DFT results

DFT (PBEsol) predicts that the band of the O-H stretch of OH bonded to three Mo (one mode per cell) at the reacting site before the step OH* → O* + H* (earlier: OH is adsorbed alone) on adsorbate-free Mo(110) (cell area 1.1 nm²) (remark: not checked against measurements) has an IR band intensity per simulation cell (electric field along the surface normal) of 43 km/mol.

ωB97M-V/SMD//B3LYP-D4 gives the second intermediate in the aqueous cleavage of the Ge-O bond of the GeO model cluster Ge(OH)-OGeOH by H2O2 with no O-O bond scission (3 further explicit waters, etchant at 1 mol/L, associative path; at this point: adduct) a Wiberg bond index of the Ge–O bond to the leaving group of 0.43, an IAO net charge q(Ge) of the central atom of 0.85 e and a q_IAO(leaving O) of -0.76 e.

DD-PBE0 on HSE06 geometries predicts that Ca on Ga's site next to Zn on Ga's site in beta-Ga2O3 in C2/m (charge -1, spin 1/2, on the Ga site with 4 O at a mean 1.84 Å and the Ga site with 6 O at a mean 2.00 Å, about C1 symmetry, nucleus: O with 3 Ga at 1.86 to 1.98 Å, 2.98 Å from the atom with the most spin) has an isotropic ¹⁷O hyperfine constant A_iso of -2.74 MHz, an anisotropic ¹⁷O hyperfine coupling constant b (A∥ = a + 2b) of -4.22 MHz, a ¹⁷O quadrupole coupling constant of 5.60 MHz and a N↑ − N↓ in the atom's Voronoi cell of 0.021 electrons.

PW6B95-D3(BJ)//ωB97X-D3(BJ) gives the gas-phase reaction SiH3N(CH3)2 + HBr → SiH2BrN(CH3)2 + H2 an enthalpy change of the reaction at 298 K of -99.9 kJ mol⁻¹.

DFT (r2SCAN) gives an additional S atom in a-MoN (in one cell, at the most stable site, with nearby atoms Mo 2.32, Mo 2.41, Mo 2.53, Mo 2.58, N 2.63, N 2.64 Å away) (remark: a most stable site has a host atom moved to another place, and a lower one may have been missed; a learned potential made the glass) a QTAIM charge on S of -0.80 e, an estimated partial volume per S atom of 11.7 Å^3 and a maximum host-atom displacement (N atom) of 2.95 Å.

LAK on r2SCAN geometries predicts that Ce-doped MgZnO2 (Pmc2₁), 6.25% Ce_Zn, 1.3×10²¹ cm⁻³ (non-SOC calculation, ordered alloy host at its undoped r2SCAN lattice constants, periodic neutral impurity array) (remark: the same calculation in HSE06 missed its lab check) has a calculated bandgap shift of the undoped host with the same number of added electrons and a uniform compensating background of -0.011 eV, a shift of the absorption edge to higher energy in the dopant-free host with the same number of extra electrons in jellium of 1.085 eV, a m*e,opt of the undoped host at matched carrier density with jellium compensation of 0.504 m₀ and an unscreened ħω_p (undoped host, same electron count, jellium background) of 1.90 eV.

HSE06 on r2SCAN geometries predicts that an In atom (bonded to 5 O; 3.45 Å from the defect) (the higher in coupling of 2 such) at an O vacancy with one H 3.7 Å away (charge -1; as H on metal; the missing O was bonded to 2 In and 1 Ga; the metals nearest to the vacant site are In at 2.0 Å, In at 2.0 Å, In at 3.4 Å, In at 3.4 Å and In at 3.5 Å) in amorphous indium gallium oxide with an atomic In:Ga ratio of 3:1 (remark: such values missed their lab check, which had only other elements; a learned potential made the glass; metals trap two of the electrons, and in HSE06 such forms are almost never as stable as charge +1) has a ¹¹⁵In C_Q of 292 MHz.

LAK on r2SCAN geometries gives an H atom (neighbours Ga at 1.68 Å (which has 3 O), Zn at 1.94 Å (3 O); nearest O at 2.84 and 2.88 Å) at an O vacancy holding one H (charge +1; as H on metal; the missing O was bonded to 1 Ga and 2 Zn; nearest metals Ga at 1.8 Å, Zn at 1.9 Å, Zn at 2.4 Å, Zn at 3.3 Å and Zn at 3.4 Å) in amorphous Ga-Zn oxide (Ga:Zn = 1:2) (remark: such values missed their lab check, which had only other elements; a learned potential made the glass) a ²H NMR quadrupolar coupling parameter C_Q of 0.071 MHz and a quadrupole asymmetry parameter η of 0.04.

rev-vdW-DF2 gives the band of the Si-O stretch of OH bonded to Si (mixed with the motion of the slab's own bonds; the lower in wavenumber of 2 such; one mode per cell) at the reacting site before the step O-HfCl3* + H2O → O-HfCl2(OH)* + HCl (earlier: HfCl4 binds at O-H and loses Cl as HCl) on α-cristobalite SiO2(101) with 4.9 single silanols per nm² (1.6 nm² cell) an average length of the stretching bonds of 1.647 Å.

rev-vdW-DF2//r2SCAN+rVV10 predicts that the reaction 1/2 H2(g) → H(surface) on ZrN(100) surface carrying 9.5 adsorbed hydrogen atoms per nm², with no adsorbates beforehand (0.84 nm² surface cell) (remark: not checked against measurements) has a mean energy change of the reaction on going from zero to this coverage of 0.00 eV and a mean differential reaction energy over the coverage step from 7.2 per nm² to this coverage of -0.07 eV.

r2SCAN+rVV10 predicts that the reaction GaCl3(g) + NH2* → NH(GaCl2)* + HCl(g) (exchange with a surface group; the two bonds swap partners) at a surface Al atom on otherwise clean AlN(10-10) surface (N-H at a neighbouring site, 1.23 nm² periodic surface cell) (remark: the reference surface relaxed to a lower form; the surface rearranged as it relaxed) has a ZPE shift of the initial-state adsorption energy (before reaction) of 0.04 eV and a ZPE correction to the reaction energy, separated reactants → separated products of -0.14 eV.

DFT (r2SCAN) predicts that In-vacancy-assisted migration of In-site Y in indium(III) phosphide (path: the lowest for long-range travel, charge -3) (remark: a rival form or path lies close; this method missed its lab check) has an activation volume for migration (positive when the barrier increases with pressure) of -1.3 Å^3, a lowest slope of migration energy vs. tensile biaxial strain in the (001) plane among hop orientations of -43 meV/%, a highest slope of migration energy vs. tensile biaxial strain in the (001) plane among hop orientations of 85 meV/%, a lower limit over orientations of the slope of hopping barrier versus tensile strain, uniaxial loading along [110] of -27 meV/% and a largest (most positive) strain coefficient of the migration energy among orientations, under uniaxial tension along [110] of 77 meV/%.

DFT (r2SCAN) gives the tetragonal polymorph of ZrO2 (P42/nmc) with 3.12% of its cation sites taken by Al and 3.12% by V (zero external stress, random alloy modelled by one Zr30AlVO64 SQS) (remark: the same calculation in r2SCAN+rVV10 missed its lab check) a total energy difference with respect to the polar Pca2_1 polymorph of -4.3 meV per formula unit.

harmonic transition-state theory on RPBE//rev-vdW-DF2 predicts that the reaction cyclo[CH(O)CHCH2CH2CHCH]* + O* → cyclo[CH(O)CHCHCH2CHCH]* + OH* on Rh(100) has a common logarithm of the rate constant of the forward reaction in s⁻¹ per site, at 200 °C and unit coverages of 0.6, a common logarithm of the rate constant of the forward reaction in s⁻¹ per site, at 300 °C and unit coverages of 2.7 and a common logarithm of the rate constant of the forward reaction in s⁻¹ per site, at 400 °C and unit coverages of 4.2.

RPBE on rescaled r2SCAN geometries predicts that N trapped at a vacancy of Mo in MoP in P-6m2 (N next to 3 P and 1 Mo, including the vacancy's formation, N taken from N2 gas, removed Mo referred to the pure element) (remark: not checked against measurements) has a heat of solution without zero-point correction of 4.05 eV and a ΔE_sol (with r2SCAN ZPE correction) of 4.08 eV.

ωB97X-D3(BJ) gives gaseous PtH(PH2)Cl2(CO) (remark: a species has a lower, rearranged form) a permanent electric dipole moment (μ) of 6.35 D.

hybrid DFT (HSE06) predicts that a substitutional vanadium impurity at the Al site in CuAu-ordered GaAlAs2 (ordered phase of the alloy) (remark: this method missed its lab check on levels) has a ZPL energy for hole capture by the -1 charge state of 1.44 eV, a relaxation energy E_rel (hole capture, initial charge -1) of 0.19 eV, a mean energy of the phonons coupled to hole capture by a centre of charge -1 of 25 meV, a lower limit on the Huang–Rhys factor for hole capture by a center of charge -1 of 7.8, a classical hole capture barrier (q = -1) of 2.00 eV and a PL band maximum ħω_max for radiative capture of a VBM hole in charge state -1 of 1.25 eV.

PBEsol ΔSCF on HSE06 geometries predicts that an N atom (bonded to 1 H at 1.01 Å and 3 Ga at 1.94 to 2.02 Å; bonded to the added H; 1.5 Å into the GaN from the interface at the Ga face (0001) of GaN) at interstitial H (charge +1; 1.3 Å into the GaN from the interface at the Ga face (0001) of GaN) in a stack of Al2O3 film on the GaN(0001) substrate (remark: atoms' shifts narrowly missed their lab check; one small model of the interface; the glass has partly ordered) has a N 1s chemical shift relative to the same atom in the absence of the defect of 1.00 eV, an initial-state contribution to the N 1s core-level shift relative to the same atom without the defect of 0.60 eV and a final-state term of ΔEB(N 1s) relative to the same atom in the defect-free model of 0.40 eV.

harmonic transition-state theory on optB88-vdW//rev-vdW-DF2 gives Si2Cl6* → SiCl2SiCl3* + Cl* on the Ni/Si-terminated NiSi(010) surface (lattice parameters b < a < c) (remark: the same calculation in rev-vdW-DF2 missed its lab check on barriers; DFT didn't follow the whole path) a log10 of the forward rate coefficient in s⁻¹ at 200 °C of 8.6, a log10 of the forward rate coefficient in s⁻¹ at 300 °C of 9.2, a log10 of the forward rate coefficient in s⁻¹ at 400 °C of 9.7, a log10 of the reverse rate constant in s⁻¹ at 300 °C, per site at unit coverages of -2.2 and a log10 of the reaction probability per gas-surface collision at 300 °C of -2.0.

HISS predicts that a molecule of O2 occupying an interstice of a low-density amorphous InGaZnO4 network (mass density 4.75 g/cm³) (remark: a learned potential made the glass; not checked against measurements, and a related check on crystals missed) has a standard deviation over sites beside voids of the effective correlation energy U of 0.29 eV.

r2SCAN+rVV10 + harmonic transition-state theory on rescaled r2SCAN geometries and vibrations gives migration of the F interstitial in Ta2AlC in P63/mmc, no. 194 (transport along [001], the axis of lowest mobility) (remark: not checked against measurements; one saddle of the network is mostly a move of host atoms, with an assumed prefactor) a log10 diffusivity (m²/s, T = 100 °C) of -116.6, a log10 diffusivity (m²/s, T = 400 °C) of -67.3, a log10 diffusivity (m²/s, T = 800 °C) of -44.4, an activation energy for diffusion from the Arrhenius slope at 400 °C of 8.21 eV and a common logarithm of the diffusion frequency factor D₀ in m²/s at 400 °C of -5.8.

DD-PBE0 on HSE06 geometries gives a substitutional Mn impurity at the Si site (MnSi) in zincblende SiGe in F-43m, no. 216 (ordered alloy, q = -1, S = 2, approximately Cs symmetry) (remark: may be spin-contaminated) a N↑ − N↓ summed over all Ge atoms of -0.19 electrons, a N↑ − N↓ summed over all Mn atoms of 4.16 electrons and a N↑ − N↓ summed over all Si atoms of 0.03 electrons.

transition-state theory with Eckart tunneling on ωB97M-V//ωB97X-D3(BJ) predicts that the metathesis reaction SiCl(CH3)3 + GeH4 → SiH(CH3)3 + GeH3Cl in the gas phase (remark: not checked against measurements) has a log₁₀ reaction probability per collision (100 °C, high-pressure limit) of -33.3, a log₁₀ reaction probability per collision (200 °C, high-pressure limit) of -27.0, a log₁₀ reaction probability per collision (300 °C, high-pressure limit) of -22.9 and a log₁₀ reaction probability per collision (400 °C, high-pressure limit) of -20.0.

DD-r2SCAN predicts that the Ge–La complex (GeAl–LaAl) in α-aluminum oxide in R-3c, no. 167 (ground-state configuration in each charge state) (remark: not checked against measurements) has a minimum principal component of the elastic dipole tensor, charge state +1, Fermi level at the valence band maximum (positive for expansion) of 26.5 eV, an intermediate principal double-force moment of the defect (elastic dipole, positive = expansive), charge +1, Fermi level at the top of the valence band of 36.0 eV and a largest principal value of the elastic dipole tensor in charge state +1 with the Fermi level at the VBM (positive for lattice expansion) of 36.0 eV.